| Crystal | System | Method | Remark | Ionisation potential shift relative to the clean slab (measured from the bulk valence band maximum, averaged over the two faces) [eV] |
|---|---|---|---|---|
| unsupported 6-cation-layer Hf0.5Zr0.5O2 (110) slab cleaved from the tetragonal P42/nmc phase | cations ordered in alternating Hf and Zr planes, 4 H2O added to each face of the 26 Å² surface cell, Miller indices for a 3.6 × 3.6 × 5.2 Å cell | r²SCAN+rVV10 | not checked against measurements; the bare film is only metastable; some molecules are loosely bound and turn easily; sensitive to the arrangement of H | -1.47 |